First-principles data

Formula; Case; Functional; Remark; Minimum energy thermochemically required for the reaction at 0 K [eV]
dissociative electron ionisation of an isolated CHClI2 molecule giving neutral CHI2, Cl⁺ and 2 outgoing electrons; -; ωB97M-V//ωB97X-D3(BJ); -; 16.13
gas-phase dissociative ionization e⁻ + ZrCl3(Me-amd) → ZrCl3⁺ + Me-amd + 2 e⁻; Me-amd: N,N'-dimethylacetamidinato; ωB97M-V//ωB97X-D3(BJ); not checked against measurements; 12.61
gas-phase dissociative ionization e⁻ + PH2(NHtBu) → PH(NHtBu) + H⁺ + 2 e⁻; -; CCSD(T)//ωB97X-D3(BJ); not checked against measurements; 16.78
reaction SbHBr2(g) + e⁻ → SbHBr⁺(g) + Br(g) + 2e⁻; -; PBE0-D3(BJ)//ωB97X-D3(BJ); not checked against measurements; 11.11
gas-phase dissociative electron attachment e⁻ + CH2=CHCN → C2H3 + CN⁻; parent molecule: acrylonitrile; CCSD(T)//ωB97X-D3(BJ); not checked against measurements; 1.75
gas-phase ion-pair formation e⁻ + SiMe2(OiPr) → SiMe2⁻ + OiPr⁺ (rearranged) + e⁻; -; CCSD(T)//ωB97X-D3(BJ); not checked against measurements; 9.08
electron-impact fragmentation of Co(CO)2(NO)(PH3) gas into the anion Co(CO)(NO)(PH3)⁻ and the cation CO⁺; -; B2GP-PLYP-D3(BJ)//ωB97X-D3(BJ); not checked against measurements; 14.69
gas-phase dissociative ionization e⁻ + iPr-amd → CH3CHNC(CH3)NCH(CH3)2 + CH3⁺ + 2 e⁻; parent molecule: the neutral radical of the N,N'-diisopropylacetamidinato ligand; ωB97M-V//ωB97X-D3(BJ); not checked against measurements; 10.80
dissociative electron ionisation of an isolated BFCl molecule giving neutral BCl, F⁺ and 2 outgoing electrons; -; CCSD(T)//ωB97X-D3(BJ); not checked against measurements; 22.57
the gas-phase dissociative ionization e⁻ + SnH3(SiMe3) → SnH2(SiMe3) + H⁺ + 2 e⁻; -; r²SCAN-D4//ωB97X-D3(BJ); not checked against measurements; 16.61
dissociative electron ionisation of an isolated Si(CF3)Cl2 molecule giving neutral Si(CF3)Cl, Cl⁺ and 2 outgoing electrons; -; r²SCAN-D4//ωB97X-D3(BJ); not checked against measurements; 16.59
dissociative electron ionisation of an isolated RuH(CO)2 molecule giving neutral Ru(CO)2, H⁺ and 2 outgoing electrons; -; B2GP-PLYP-D3(BJ)//ωB97X-D3(BJ); not checked against measurements; 15.93
reaction SeHF(g) + e⁻ → SeF⁺(g) + H(g) + 2e⁻; -; B2GP-PLYP-D3(BJ)//ωB97X-D3(BJ); not checked against measurements; 12.71
reaction GeCl2I2(g) + e⁻ → GeClI2⁺(g) + Cl(g) + 2e⁻; -; r²SCAN-D4//ωB97X-D3(BJ); not checked against measurements; 11.40
the gas-phase dissociative ionization e⁻ + SnH3Me → SnH3⁺ + CH3 + 2 e⁻; -; r²SCAN-D4//ωB97X-D3(BJ); not checked against measurements; 10.40
the gas-phase ion-pair formation e⁻ + AgCl(NH3) → Ag(NH3)⁺ + Cl⁻ + e⁻; -; r²SCAN-D4//ωB97X-D3(BJ); not checked against measurements; 6.69